First-principles data

GdScWO6 (P321); r2SCAN+U (remark: the magnetic order is undecided); highest magnetic moment on any atom 6.85 Bohr magnetons; magnetic polarization J 0.71 T; FM stabilisation energy against the most favourable competing order 0.0 meV per magnetic atom
monoclinic CoVO3 (Cc); r2SCAN+U; highest magnetic moment on any atom 2.55 Bohr magnetons; magnetic polarization J 0.47 T; FM stabilisation energy against the most favourable competing order -22 meV per magnetic atom
Ca4Fe4O11 (Pm); r²SCAN; highest magnetic moment on any atom 3.67 Bohr magnetons; magnetic polarization J 0.00 T; FM stabilisation energy against the most favourable competing order -179.2 meV per magnetic atom
Co3Ni (P63/mmc); r²SCAN; highest magnetic moment on any atom 1.97 Bohr magnetons; magnetic polarization J 1.67 T; Fermi-level spin polarization magnitude 56 %; FM stabilisation energy against the most favourable competing order 137 meV per magnetic atom
tetragonal Ru2FeGa (P4/mmm); r²SCAN; highest magnetic moment on any atom 3.02 Bohr magnetons; FM stabilisation energy against the most favourable competing order -45.9 meV per magnetic atom
orthorhombic MgNi2O4 (Imma); r²SCAN; highest magnetic moment on any atom 1.57 Bohr magnetons; magnetic polarization J 0.00 T; FM stabilisation energy against the most favourable competing order -183 meV per magnetic atom
rhombohedral GdPt9 (R-3m); GGA-PBE; highest magnetic moment on any atom 6.90 Bohr magnetons; magnetic polarization J 0.47 T; Fermi-level spin polarization magnitude 1 %; FM stabilisation energy against the most favourable competing order 0.0 meV per magnetic atom
orthorhombic MnCoSi (Pnma); r2SCAN+rVV10; highest magnetic moment on any atom 3.33 Bohr magnetons; magnetic polarization J 1.29 T; Fermi-level spin polarization magnitude 9 %; FM stabilisation energy against the most favourable competing order 78 meV per magnetic atom [experimental value: ordered moment = 2.6 μB (TiNiSi type, for Mn)]
MnAsO4 (P21/c); r2SCAN+U; highest magnetic moment on any atom 3.33 Bohr magnetons; magnetic polarization J 0.00 T; FM stabilisation energy against the most favourable competing order -2 meV per magnetic atom
orthorhombic YFe7Al5 (Imm2); GGA-PBE; highest magnetic moment on any atom 2.22 Bohr magnetons; magnetic polarization J 0.80 T; Fermi-level spin polarization magnitude 28 %; FM stabilisation energy against the most favourable competing order 39 meV per magnetic atom
orthorhombic Cs2MnF5 (Cmc2_1); r2SCAN+U+rVV10 (remark: the magnetic order is undecided); highest magnetic moment on any atom 3.27 Bohr magnetons; magnetic polarization J 0.28 T; FM stabilisation energy against the most favourable competing order 0.0 meV per magnetic atom
cubic NiPCl8 (F-43m); r2SCAN+rVV10; highest magnetic moment on any atom 1.77 Bohr magnetons; magnetic polarization J 0.00 T; FM stabilisation energy against the most favourable competing order -16 meV per magnetic atom
rhombohedral Tl2Mn3Cl8 (R-3m); r2SCAN+U+rVV10 (remark: the magnetic order is undecided); highest magnetic moment on any atom 4.49 Bohr magnetons; magnetic polarization J 0.00 T; FM stabilisation energy against the most favourable competing order 0.0 meV per magnetic atom
orthorhombic Na2CoO3 (Cmcm); r²SCAN; highest magnetic moment on any atom 2.76 Bohr magnetons; magnetic polarization J 0.00 T; FM stabilisation energy against the most favourable competing order -316 meV per magnetic atom
cubic ZrMnBe4 (F-43m); r²SCAN; highest magnetic moment on any atom 2.30 Bohr magnetons; magnetic polarization J 0.18 T; Fermi-level spin polarization magnitude 100 %; FM stabilisation energy against the most favourable competing order 182 meV per magnetic atom
LiThGe (I4/mmm); r²SCAN; highest magnetic moment on any atom 0.09 Bohr magnetons; magnetic polarization J 0.07 T; Fermi-level spin polarization magnitude 39 %; FM stabilisation energy against the most favourable competing order 28 meV per magnetic atom
tetragonal Fe4ZrN5 (I-4); r²SCAN; highest magnetic moment on any atom 3.17 Bohr magnetons; magnetic polarization J 0.00 T; Fermi-level spin polarization magnitude 0.0 %; FM stabilisation energy against the most favourable competing order -498 meV per magnetic atom
Gd3InN (Pm-3m); GGA-PBE; highest magnetic moment on any atom 6.86 Bohr magnetons; magnetic polarization J 0.00 T; Fermi-level spin polarization magnitude 0.0 %; FM stabilisation energy against the most favourable competing order -1 meV per magnetic atom
triclinic MnVO3F3 (P1); GGA-PBEsol; highest magnetic moment on any atom 2.08 Bohr magnetons; magnetic polarization J 0.00 T; FM stabilisation energy against the most favourable competing order -54 meV per magnetic atom
tetragonal SrGdMnO4 (I4mm); r2SCAN+U+rVV10 (remark: the magnetic order is undecided); highest magnetic moment on any atom 6.84 Bohr magnetons; magnetic polarization J 0.00 T; Fermi-level spin polarization magnitude 0.0 %; FM stabilisation energy against the most favourable competing order -1 meV per magnetic atom
Fe2V2O7 (C2/m); GGA-PBE; highest magnetic moment on any atom 3.46 Bohr magnetons; magnetic polarization J 0.69 T; Fermi-level spin polarization magnitude 100 %; FM stabilisation energy against the most favourable competing order 11.4 meV per magnetic atom
orthorhombic K2CuO3 (Cmc2_1); r²SCAN; highest magnetic moment on any atom 1.05 Bohr magnetons; magnetic polarization J 0.32 T
orthorhombic NaIrO3 (Cmcm); r2SCAN+rVV10 (remark: the magnetic order is undecided); highest magnetic moment on any atom 0.06 Bohr magnetons; magnetic polarization J 0.03 T; Fermi-level spin polarization magnitude 7 %; FM stabilisation energy against the most favourable competing order 0.0 meV per magnetic atom
tetragonal CeSi2 (I4_1/amd); r²SCAN; highest magnetic moment on any atom 0.81 Bohr magnetons; magnetic polarization J 0.17 T; Fermi-level spin polarization magnitude 14 %